Simulation summary

NiPuCl6 (C2/m, monoclinic) was studied in r²SCAN+U+rVV10, where its conduction-band effective mass equals 27.00 m₀.
Within r2SCAN meta-GGA, Pd5ZnP (P4/mmm) is found to have a NN Pd–P separation of 2.40 Å and a NN Pd–Zn separation of 2.75 Å.
Within r2SCAN meta-GGA, LaAg2GeSi (I4mm, tetragonal) is found to have a 4s orbital population per Ge atom (occupied states) of 1.4, an occupied Ge 4s band center relative to the Fermi level of -8.92 eV, a 4p orbital population per Ge atom (occupied states) of 3.1, an occupied Ge 4p band center relative to the Fermi level of -2.99 eV, a 3p orbital population per Si atom (occupied states) of 3.1 and an occupied Si 3p band center relative to the Fermi level of -3.18 eV.
C16H15NO2S (P-1, triclinic) was studied in r²SCAN+rVV10 shifted to the HSE06 gap, where its threshold energy for direct absorption of 1 per micrometer equals 3.65 eV, its calculated energy difference ΔE (absorption onset minus band gap) equals 0.06 eV, its threshold energy for direct absorption of 10 per micrometer equals 3.65 eV, its α_direct at λ = 589 nm equals 0.00 per μm and its ideal solar cell efficiency for a 0.5 μm thick absorber with direct absorption only equals 0.7 %.